Computed values

GGA-PBEsol predicts that monoclinic TiPtIr₂Si₄ [Pm] has an average Ir-site bond length (6 nearest neighbors) of 2.470 Å.
GGA-PBEsol gives Ti7IrSi8 [Pm] an average Ir-site bond length (6 nearest neighbors) of 2.518 Å.